Computed values

[BEEF-vdW] Fe₂NiGa in I4/mmm, tetragonal (remark: doubtful: it includes the strain energy of another functional's geometry): heat of formation = -0.1 eV per atom
[OFR2] Zr3PtPd2Al3 in P-62m (remark: doubtful: it includes the strain energy of another functional's geometry): heat of formation = -0.9 eV per atom
[PET-OMat-S (machine-learned potential)] Nb5Se4 in I4/m: heat of formation = -0.7 eV per atom
[LDA] titanium digermanide (TiGe₂) in P6₂22, hexagonal (remark: doubtful: it includes the strain energy of another functional's geometry): heat of formation = -0.5 eV per atom
[r2SCAN] Mn₄CuAl₅ in P4/mmm, tetragonal: heat of formation = -0.3 eV per atom
[r²SCAN+SOC] NbVInC in P-3m1: heat of formation = -0.5 eV per atom
[HSE06] Ti₄Co₂Al₅ in P2/m, monoclinic: heat of formation = -0.4 eV per atom
[HSE06] Ag2AuGaF6 in C2/m: heat of formation = -1.7 eV per atom
[PBEsol] KEuPdO₃ in C2/m, monoclinic: heat of formation = -1.8 eV per atom
[LDA] PtNi2Ge4 in R-3m (remark: doubtful: it includes the strain energy of another functional's geometry): heat of formation = -0.4 eV per atom
[r2SCAN] Mg₂Cd₄Se₃S₂Te in Cm, monoclinic: heat of formation = -0.9 eV per atom
[PET-OMAD-S (machine-learned potential)] AlB2-type BaGa₂: heat of formation = -0.5 eV per atom
[optB86b-vdW] CoNiCu₂ in P3m1, trigonal (remark: doubtful: it includes the strain energy of another functional's geometry): heat of formation = 0.0 eV per atom
[HSE06] InGa₄PSb₄ in R3m, rhombohedral (remark: doubtful: it includes the strain energy of another functional's geometry): heat of formation = -0.2 eV per atom
[SG4] Ba3Mg3Au6ZnCd2 in C2 (remark: doubtful: it includes the strain energy of another functional's geometry): heat of formation = -0.5 eV per atom
[PBEsol] Ge₆Sn₃SiC₆ in Pm, monoclinic: heat of formation = 0.6 eV per atom